Calculated properties

Formula  System  Theory  Remark  Result
one N2 molecule on free-standing graphene with a ten-atom hole (two fused rings) whose 8 rim atoms each carry one H  -  HSE06-D3(BJ) on r2SCAN+rVV10 geometries  r2SCAN+rVV10 missed its lab check on the few such cases measured; partly strain, at r2SCAN+rVV10's lattice constant  relative energy of the membrane-crossing TS (free gas + sheet = 0) 0.352 eV; permeation barrier from the physisorbed state 0.48 eV
one Kr atom on free-standing graphene with a six-atom hole (one ring) whose 6 rim atoms each carry one H  -  rev-vdW-DF2 on r2SCAN+rVV10 geometries  r2SCAN+rVV10 missed its lab check on the few such cases measured; partly strain, at r2SCAN+rVV10's lattice constant  relative energy of the membrane-crossing TS (free gas + sheet = 0) 2.78 eV; permeation barrier from the physisorbed state 2.93 eV
one H2O molecule on free-standing monolayer h-BN with a triangular nine-atom hole (six B and three N) whose 9 rim atoms each carry one H  -  HSE06-D3(BJ) on r2SCAN+rVV10 geometries  r2SCAN+rVV10 missed its lab check on the few such cases measured; the top lies outside the opening, and another way may avoid it; partly strain, at r2SCAN+rVV10's lattice constant; only a gas that has settled in a well meets a barrier  relative energy of the membrane-crossing TS (free gas + sheet = 0) -0.31 eV
one Ar atom on free-standing graphene with a ten-atom hole (two fused rings) whose 8 rim atoms each carry one H  -  rev-vdW-DF2 on r2SCAN+rVV10 geometries  r2SCAN+rVV10 missed its lab check on the few such cases measured; partly strain, at r2SCAN+rVV10's lattice constant  relative energy of the membrane-crossing TS (free gas + sheet = 0) 0.214 eV; permeation barrier from the physisorbed state 0.32 eV
one He atom on free-standing graphene with a divacancy whose 4 rim atoms are replaced by N  -  r2SCAN+rVV10  r2SCAN+rVV10 missed its lab check on the few such cases measured  relative energy of the membrane-crossing TS (free gas + sheet = 0) 1.68 eV; physisorption binding energy Eb (negative for a bound state) -0.019 eV; permeation barrier from the physisorbed state 1.70 eV
single Ar atom on a freestanding h-BN monolayer with one N vacancy  the relaxed defect's two sides differ, and one is called the upper  RPBE-D3(0) on r2SCAN+rVV10 geometries  r2SCAN+rVV10 missed its lab check on the few such cases measured; partly strain, at r2SCAN+rVV10's lattice constant  relative energy of the membrane-crossing TS (free gas + sheet = 0) 9.01 eV; barrier to pass through the sheet from its physisorption well on the upper side 9.09 eV
pristine freestanding hexagonal SiO2 bilayer with one N2 molecule on it  -  r2SCAN+rVV10  r2SCAN+rVV10 missed its lab check on the few such cases measured  relative energy of the membrane-crossing TS (free gas + sheet = 0) 0.68 eV; physisorption binding energy Eb (negative for a bound state) -0.113 eV; intrapore well energy relative to the isolated guest -0.007 eV; permeation barrier from the physisorbed state 0.80 eV; E(highest point of passage) − E(well inside the opening) 0.69 eV
one Ne atom on freestanding O-doped porous graphene (one C₆ ring removed, O substituting for the 6 rim atoms)  -  HSE06-D3(BJ) on r2SCAN+rVV10 geometries  r2SCAN+rVV10 missed its lab check on the few such cases measured; partly strain, at r2SCAN+rVV10's lattice constant  relative energy of the membrane-crossing TS (free gas + sheet = 0) 0.032 eV; permeation barrier from the physisorbed state 0.072 eV
one H2O molecule on free-standing pristine monolayer InSe  -  r2SCAN+rVV10  r2SCAN+rVV10 missed its lab check on the few such cases measured; an electronic state is unsure  intrapore well energy relative to the isolated guest 0.88 eV
one He atom on free-standing monolayer h-BN with a ten-atom hole (two fused rings) whose 8 rim atoms each carry one H  the relaxed defect's two sides differ, and one is called the upper  HSE06-D3(BJ) on r2SCAN+rVV10 geometries  r2SCAN+rVV10 missed its lab check on the few such cases measured; partly strain, at r2SCAN+rVV10's lattice constant  relative energy of the membrane-crossing TS (free gas + sheet = 0) 0.070 eV; barrier to pass through the sheet from its physisorption well on the upper side 0.082 eV
one He atom on free-standing pristine monolayer 1T-PtSe2  -  r2SCAN+rVV10  r2SCAN+rVV10 missed its lab check on the few such cases measured; bonds of the sheet break open  relative energy of the membrane-crossing TS (free gas + sheet = 0) 4.20 eV; permeation barrier from the physisorbed state 4.21 eV
one Xe atom on freestanding O-doped porous graphene (one C₆ ring removed, O substituting for the 6 rim atoms)  -  rev-vdW-DF2 on r2SCAN+rVV10 geometries  r2SCAN+rVV10 missed its lab check on the few such cases measured; partly strain, at r2SCAN+rVV10's lattice constant  relative energy of the membrane-crossing TS (free gas + sheet = 0) 1.49 eV; permeation barrier from the physisorbed state 1.67 eV
lone Kr atom on a substrate-free pristine SiO2 bilayer with a hexagonal lattice  -  rev-vdW-DF2 on r2SCAN+rVV10 geometries  r2SCAN+rVV10 missed its lab check on the few such cases measured; partly strain, at r2SCAN+rVV10's lattice constant  relative energy of the membrane-crossing TS (free gas + sheet = 0) 1.83 eV; permeation barrier from the physisorbed state 1.95 eV; E(highest point of passage) − E(well inside the opening) 1.49 eV
one He atom on free-standing monolayer 1H-MoS2 with two neighbouring S vacancies in the upper face  -  rev-vdW-DF2 on r2SCAN+rVV10 geometries  r2SCAN+rVV10 missed its lab check on the few such cases measured; partly strain, at r2SCAN+rVV10's lattice constant  relative energy of the membrane-crossing TS (free gas + sheet = 0) 5.04 eV; barrier to pass through the sheet from its physisorption well on the upper side 5.06 eV
one Kr atom on free-standing monolayer h-BN with a four-atom hole (one N and its three neighbours) whose 6 rim atoms are replaced by O  -  rev-vdW-DF2 on r2SCAN+rVV10 geometries  r2SCAN+rVV10 missed its lab check on the few such cases measured; partly strain, at r2SCAN+rVV10's lattice constant  relative energy of the membrane-crossing TS (free gas + sheet = 0) 2.02 eV; permeation barrier from the physisorbed state 2.15 eV
one O2 molecule on free-standing monolayer 1H-WS2 with two S vacancies, one in each face and as close as they can be  -  RPBE-D3(0) on r2SCAN+rVV10 geometries  r2SCAN+rVV10 missed its lab check on the few such cases measured; one such state, which may not be the lowest  energy relative to the free gas (dissociated and chemisorbed) -8.01 eV
one Ne atom on free-standing monolayer h-BN with a four-atom hole (one N and its three neighbours) whose 6 rim atoms are replaced by O  -  rev-vdW-DF2 on r2SCAN+rVV10 geometries  r2SCAN+rVV10 missed its lab check on the few such cases measured; partly strain, at r2SCAN+rVV10's lattice constant  relative energy of the membrane-crossing TS (free gas + sheet = 0) 0.308 eV; permeation barrier from the physisorbed state 0.349 eV